Computed values

| crystal | case | functional | remark | result |
|---|---|---|---|---|
| OH-terminated amorphous SiO₂ (4.1 OH nm⁻²) | reaction O-H* + HfI4 → O-HfI3* + HI, 1.45 nm² slab cell, gas phase at 10 Pa | transition-state theory on optB88-vdW//r2SCAN+rVV10 | not checked against measurements; one patch of a glass that a learned potential made; the slab has a lower form | −kB d ln k_des/d(1/T) of the gaseous product at 250 °C 0.29 eV; common logarithm of k_des in s⁻¹ for the volatile product at 250 °C 12.4 |
| OH-terminated amorphous Al₂O₃ (7.2 OH nm⁻²) | reaction O-H* + HfI4 → O-HfI3* + HI, 1.11 nm² slab cell, gas phase at 10 Pa | transition-state theory on r2SCAN+rVV10 | not checked against measurements; one patch of a glass that a learned potential made; other bonds change too; the slab has a lower form | −kB d ln k_des/d(1/T) of the gaseous product at 250 °C 0.40 eV; log₁₀ of the Arrhenius prefactor for desorption of the gaseous reaction product, in s⁻¹, at 250 °C 15.1; common logarithm of k_des in s⁻¹ for the volatile product at 250 °C 11.2 |
| amorphous WO₃ with 4.1 × 10¹⁴ OH/cm² (model of W native oxide) | reaction OH* + Hacac → acac* + H2O (Hacac = acetylacetone (enol)), 1.46 nm² slab cell, gas phase at 10 Pa | transition-state theory on ωB97M-V//r2SCAN+rVV10 | not checked against measurements; one patch of a glass that a learned potential made; other bonds change too; with estimated vibrations | −kB d ln k_des/d(1/T) of the gaseous product at 250 °C 0.40 eV; common logarithm of k_des in s⁻¹ for the volatile product at 250 °C 12.6 |
| amorphous TiO2 with 4.1 OH per nm² | reaction O-H* + Ru(EtCp)2 → O-Ru(EtCp)* + EtCpH (Ru(EtCp)2 = bis(ethylcyclopentadienyl)ruthenium) at a full inhibitor layer of bis(dimethylamino)dimethylsilane (bound by SiMe2(NMe2)2 + H* → SiC4H12N* + C2H7N; 2.0 per nm²), 1.46 nm² cell, gas at 10 Pa | transition-state theory on r2SCAN+rVV10 | not checked against measurements; one patch of a glass that a learned potential made; with estimated vibrations | −kB d ln k_des/d(1/T) of the gaseous product at 250 °C 0.86 eV; log₁₀ of the Arrhenius prefactor for desorption of the gaseous reaction product, in s⁻¹, at 250 °C 18.3; common logarithm of k_des in s⁻¹ for the volatile product at 250 °C 10.0 |
| OH-terminated amorphous Ta₂O₅ (4.7 OH nm⁻²) | reaction O-H* + Hf(OiPr)4 → O-Hf(OiPr)3* + iPrOH (Hf(OiPr)4 = tetraisopropoxohafnium), 1.27 nm² slab cell, gas phase at 10 Pa | transition-state theory on rev-vdW-DF2//r2SCAN+rVV10 | not checked against measurements; an upper limit; one patch of a glass that a learned potential made; the path is probably at a poor site; the slab has a lower form | −kB d ln k_des/d(1/T) of the gaseous product at 250 °C 0.45 eV; common logarithm of k_des in s⁻¹ for the volatile product at 250 °C 12.8 |
| hydroxylated m-ZrO₂(-111) slab carrying 4.5 bridging OH per nm² | reaction C4H10O3P* + H2O → BuPO3H2 + OH* at a full inhibitor layer of butylphosphonic acid (bound by BuPO3H2 + OH* → PC4H10O3* + H2O; 4.5 per nm²), 1.33 nm² slab cell, gas phase at 10 Pa | transition-state theory on rev-vdW-DF2//r2SCAN+rVV10 | r2SCAN+rVV10 missed its lab check on layers' densities and losses; other bonds change too; the reference surface relaxed to a lower form | −kB d ln k_des/d(1/T) of the gaseous product at 250 °C 1.26 eV; common logarithm of k_des in s⁻¹ for the volatile product at 250 °C 8.7 |
| a-Si₃N₄ slab terminated by NH₂ (4.3 nm⁻²) and NH (4.3 nm⁻²) | reaction N-H* + SiMe3(NEt2) → N-SiMe3* + HNEt2 (SiMe3(NEt2) = (diethylamino)trimethylsilane), 1.16 nm² slab cell, gas phase at 10 Pa | transition-state theory on ωB97M-V//r2SCAN+rVV10 | not checked against measurements; its edge-sharing tetrahedra may be unusually reactive; one patch of a glass that a learned potential made; the slab has a lower form | −kB d ln k_des/d(1/T) of the gaseous product at 250 °C 0.58 eV; common logarithm of k_des in s⁻¹ for the volatile product at 250 °C 11.5 |
| OH-terminated amorphous HfO₂ (6.7 OH nm⁻²) | reaction [C4H4N]* + HfCl4 → Cl* + [C4H4N]HfCl3 at a full inhibitor layer of pyrrole (bound by pyrrole + OH* → C4H4N* + H2O; 3.3 per nm²), 1.19 nm² slab cell, gas phase at 10 Pa | transition-state theory on rev-vdW-DF2//r2SCAN+rVV10 | not checked against measurements; in the adsorbed product the ligand only bridges to the surface; one patch of a glass that a learned potential made; other bonds change too; with estimated vibrations | −kB d ln k_des/d(1/T) of the gaseous product at 250 °C 0.71 eV; common logarithm of k_des in s⁻¹ for the volatile product at 250 °C 12.4 |
| clean Cu(111) surface | reaction [C4H9O3P]H* + HfCp(NMe2)3 → [C4H9O3P]Hf(C5H5)(NMe2)2* + HNMe2 (HfCp(NMe2)3 = (cyclopentadienyl)tris(dimethylamido)hafnium) at a full inhibitor layer of butylphosphonic acid (bound by BuPO3H2 → PC4H10O3* + ½ H2; 5.4 per nm²), less one molecule per cell,, 1.48 nm² slab cell, gas phase at 10 Pa | transition-state theory on r2SCAN+rVV10 | not checked against measurements; the reference layer relaxed to a lower form; the separated products may be too high; with estimated vibrations | −kB d ln k_des/d(1/T) of the gaseous product at 250 °C 0.17 eV; log₁₀ of the Arrhenius prefactor for desorption of the gaseous reaction product, in s⁻¹, at 250 °C 14.6; common logarithm of k_des in s⁻¹ for the volatile product at 250 °C 12.9 |
| wurtzite CoO(0001) with 5.7 bridging OH per nm² (a model of cobalt's native oxide) | reaction C6H6N* + H2O → aniline + OH* at a full inhibitor layer of aniline (bound by aniline + OH* → C6H6N* + H2O; 3.6 per nm²), 1.40 nm² cell, gas at 10 Pa | transition-state theory on HSE06-D3(BJ)//r2SCAN+rVV10 | r2SCAN+rVV10 missed its lab check on layers' densities and losses | −kB d ln k_des/d(1/T) of the gaseous product at 250 °C 0.89 eV; common logarithm of k_des in s⁻¹ for the volatile product at 250 °C 10.1; log10 of the reaction probability at 250 °C -2.3 |
| hydroxylated (0001) surface of wurtzite ZnO with 5.6 bridging OH groups per nm² | reaction O-H* + Hf(NMe2)4 → O-Hf(NMe2)3* + HNMe2 (Hf(NMe2)4 = tetrakis(dimethylamido)hafnium), 1.08 nm² slab cell, gas phase at 10 Pa | transition-state theory on rev-vdW-DF2//r2SCAN+rVV10 | not checked against measurements; the polar slab has an unscreened field | −kB d ln k_des/d(1/T) of the gaseous product at 250 °C 0.55 eV; common logarithm of k_des in s⁻¹ for the volatile product at 250 °C 13.0 |